DFT results

CsTbCdSe₃ (cesium terbium cadmium selenide) (Cmcm, no. 63) | r2SCAN+rVV10 shifted to the HSE06 gap | refractive index at 589 nm (along a) 2.50 | refractive index at 589 nm (along b) 2.36 | refractive index at 589 nm (along c) 2.52
K₃La₂HoTe₆ (potassium lanthanum holmium telluride) (C2/m, no. 12) | r2SCAN+rVV10 shifted to the HSE06 gap | refractive index at 589 nm (perpendicular to the ab plane) 2.55 | refractive index at 589 nm (along b) 2.83 | refractive index at 589 nm (along a) 2.83
CaMgAmNbO₆ (Pc, no. 7) | r2SCAN shifted to the HSE06 gap | refractive index at 589 nm (along b) 2.08 | refractive index at 589 nm (at 12° from c) 2.09 | refractive index at 589 nm (at 23° from a) 2.10
CsAlGeSe₃ (Cmcm, no. 63) | r2SCAN+rVV10 shifted to the HSE06 gap | refractive index at 589 nm (along a) 2.94 | refractive index at 589 nm (along b) 2.67 | refractive index at 589 nm (along c) 3.33
CaTiS3 (P1) | r2SCAN shifted to the HSE06 gap | refractive index at 589 nm (nearly perpendicular to the ac plane) 2.80 | refractive index at 589 nm (at 11° from c) 3.00 | refractive index at 589 nm (at 6° from a) 4.43
CaPb₃S₄ (calcium lead sulfide) (Cmmm, no. 65) | r2SCAN shifted to the HSE06 gap + SOC | refractive index at 589 nm (along a) 3.84 | refractive index at 589 nm (along b) 3.92 | refractive index at 589 nm (along c) 3.81
KV₃O₆(SeO₃)₂ (P6₃, no. 173) | r2SCAN shifted to the HSE06 gap | refractive index at 589 nm (across c) 2.26 | refractive index at 589 nm (along c) 1.96
trifluorophenylboronic acid (P-1, no. 2) | r2SCAN+rVV10 shifted to the HSE06 gap | refractive index at 589 nm (at 42° from a) 1.46 | refractive index at 589 nm (at 34° from b) 1.82 | refractive index at 589 nm (at 26° from c) 1.88
ReAlGe (I4mm) | r2SCAN shifted to the HSE06 gap | refractive index at 589 nm (across c) 4.42 | refractive index at 589 nm (along c) 5.52
MgMnP₄O₁₂ (C2/c, no. 15) | r2SCAN+U shifted to the HSE06 gap | refractive index at 589 nm (nearly perpendicular to the bc plane) 1.59 | refractive index at 589 nm (along b) 1.60 | refractive index at 589 nm (at 10° from c) 1.62
Np₂ZrS₆ (neptunium zirconium sulfide) (C2/m, no. 12) | r2SCAN+rVV10 shifted to the HSE06 gap | refractive index at 589 nm (at 32° from c) 3.25 | refractive index at 589 nm (at 33° from a) 3.66 | refractive index at 589 nm (along b) 4.03
SrCd₂F₆ (strontium cadmium fluoride) (P-31m, no. 162) | r2SCAN shifted to the HSE06 gap | refractive index at 589 nm (across c) 1.49 | refractive index at 589 nm (along c) 1.47
KLiThS₃ (potassium lithium thorium sulfide) (Cmcm, no. 63) | r2SCAN+rVV10 shifted to the HSE06 gap | refractive index at 589 nm (along a) 2.36 | refractive index at 589 nm (along b) 2.16 | refractive index at 589 nm (along c) 2.30
Ra₂SrUO₆ (radium strontium uranium oxide) (P2₁/c, no. 14) | r2SCAN shifted to the HSE06 gap | refractive index at 589 nm (along b) 1.97 | refractive index at 589 nm (nearly perpendicular to the ab plane) 1.97 | refractive index at 589 nm (at 10° from a) 1.98
CaBiS₂Cl (C2/m, no. 12) | r2SCAN+rVV10 shifted to the HSE06 gap | refractive index at 589 nm (at 41° from c) 2.37 | refractive index at 589 nm (at 39° from a) 2.64 | refractive index at 589 nm (along b) 2.77
C₃H₅N₃O₄S (P-1, no. 2) | r2SCAN+rVV10 shifted to the HSE06 gap | refractive index at 589 nm (at 46° from b) 1.51 | refractive index at 589 nm (at 52° from b) 1.71 | refractive index at 589 nm (at 37° from a) 1.85